Formula	Space group	Theory	Remark	Mixing enthalpy with respect to P-4 NaI₃O₈ and P-4 LiI₃O₈ [meV per atom]
NaLiI6O16	P-4	SevenNet-0 (machine-learned potential)	doubtful: the cell and its end members may not have kept one structure	0.567